Within DFT-r2SCAN, Ba3In11 (Immm, #71) is found to have a real permittivity ε′ at 633 nm of -7.9 and an ε″(633 nm) of 24.
YTaCo (P4/nmm, #129) was studied in DFT-r2SCAN, where its real permittivity ε′ at 633 nm equals 5.8 and its ε″(633 nm) equals 21.
MgPdAs (F-43m) was studied in DFT-r2SCAN, where its real permittivity ε′ at 633 nm equals -3.2 and its ε″(633 nm) equals 2.2.
Within DFT-r2SCAN, Sr2Pd2ZnGa (Ibam, #72) is found to have a real permittivity ε′ at 633 nm of -6.4 and an ε″(633 nm) of 12.
Within DFT-r2SCAN, ordered YCuSn0.5Ge0.5 (P3m1, #156) is found to have a real permittivity ε′ at 633 nm of 11 and an ε″(633 nm) of 42.
Sr2Pd4ZnGa3 (P-4m2, #115) was studied in DFT-r2SCAN, where its real permittivity ε′ at 633 nm equals -12 and its ε″(633 nm) equals 11.
Sc2Zn2Ga (P4/mbm, #127) was studied in DFT-r2SCAN, where its real permittivity ε′ at 633 nm equals -2.9 and its ε″(633 nm) equals 17.
Y4CoRh3 (P4/mmm) was studied in DFT-r2SCAN, where its real permittivity ε′ at 633 nm equals -3.3 and its ε″(633 nm) equals 12.